Computed values

When the gas-phase dissociative electron attachment e⁻ + ScH(NMe2)2 → Sc(NMe2)2 + H⁻ is calculated with B2GP-PLYP-D3(BJ)//ωB97X-D3(BJ) (remark: not checked against measurements), the thermochemical threshold at 0 K is 2.62 eV.
When the gas-phase dissociative ionization e⁻ + Sc(SMe)3 → Sc(SMe)2⁺ + SMe + 2 e⁻ is calculated with CCSD(T)//ωB97X-D3(BJ) (remark: not checked against measurements), the thermochemical threshold at 0 K is 9.95 eV.